Calculated properties

MoSi₂ thermal ALD with alternating MoI₄ and SiH₃Cl pulses, MoI₄ first, on Si-terminated tetragonal MoSi₂(112), doses: 10 Pa for 2 s then 100 Pa for 10 s, with 5 s purges by a mean-field microkinetic model on optB88-vdW//rev-vdW-DF2 (worse than guessing on published processes) (remark: this model missed its lab check; growth from the precursor alone may be false; some by-products' volatility is assumed; no growth of MoSi2, with solid MoI2 favoured; that may be false, as this functional puts deposition too far uphill) -> net number of Mo atoms deposited per unit area per cycle at 100 °C 0.013 atoms/nm², net number of Si atoms deposited per unit area per cycle at 100 °C -0.0057 atoms/nm²
thermal ALD cycle Mo(CO)₆ / purge / H₂ / purge for Mo on Mo(111), doses: 10 Pa for 2 s then 100 Pa for 10 s, with 5 s purges by a mean-field microkinetic model on RPBE//rev-vdW-DF2 (worse than guessing on published processes) (remark: this model missed its lab check; the model has no sink for the precursor's carbon, so any that stays limits growth; saturation is unsure, as dense layers rebuild the surface; no growth of Mo, with solid C favoured; that may be false, as this functional puts deposition too far uphill) -> net number of Mo atoms deposited per unit area per cycle at 100 °C 0.0059 atoms/nm²